DFT results

Bi1 Ga1 Se3 (space group P-1), neutral fluorine interstitial (Fᵢ), 30-atom supercell, referenced to the pure elements by SevenNet-0+D3(BJ) (machine-learned potential) => formation energy -2.36 eV
Co4 Ni8 Y1 (space group C2/m), neutral cobalt antisite on the nickel site (CoNi) (10-fold site), 26-atom supercell, referenced to the pure elements by MACE-MPA-0 (machine-learned potential) => formation energy 0.08 eV
Rh3Ga4 (space group R-3m), neutral Rh vacancy (11-fold site), 28-atom cell, Rh-rich by DFT (PBEsol) => formation energy 1.44 eV
Nb1 Ta3 W4 (space group Pmmm), neutral niobium antisite on the tantalum site (NbTa) (site 1 of 2), 32-atom supercell, referenced to the pure elements by DFT (PBEsol) => formation energy 0.11 eV